First-principles data

La4AsS3 in I4/mmm, (001) surface, ending in La2S2 over La2AsS by r2SCAN+rVV10 → work function Φ 2.02 eV
Co3Ni in Pm-3m, (100) surface, ending in CoNi over 2 Co by r²SCAN → work function Φ 4.56 eV
SnPdEr(0001) slab in P-62m, terminated by Pd2Sn3 over Er3Pd by r²SCAN → work function Φ 4.67 eV
FeNi2Se4(100) slab in C2/m, terminated by Ni over Se by r²SCAN → work function Φ 5.58 eV